Simulation summary

formula & space group & method & result \\
\hline
SO & I4, tetragonal & r2SCAN+rVV10 & ρ 2.02 g cm⁻³; formation energy with respect to competing phases 26 meV per atom; energy of cohesion 3.74 eV per atom \\
Y4GaN5 & Pmn21 & DFT (r2SCAN) & formation energy per atom -1.64 eV per atom \\